DFT results

| Formula | Space group | Case | Functional | Remark | Result |
|---|---|---|---|---|---|
| Ba₅SrS₂Se₄ | C2/m, No. 12 | - | PET-OMAD-S (machine-learned potential) | - | mean atomic volume 33.3 Å3/atom |
| CaLi₂SiSTe₃ | Cm, No. 8 | - | PBEsol | - | hole effective mass mh* harmonically averaged over directions 0.479 m_0; G_Hill 14.01 GPa; E_Hill 35.24 GPa; Poisson's ratio (Hill) 0.258; polycrystalline longitudinal sound velocity 3.234 km s⁻¹ |
| TiV₂WN₄ | P3m1, No. 156 | - | r2SCAN | doubtful | electrical resistivity at 300 K 44.6 uOhm cm |
| Cu₂SnS₂Te | Imm2, No. 44 | under 12 GPa | r2SCANh | - | theoretical electronic band gap 1.24 eV |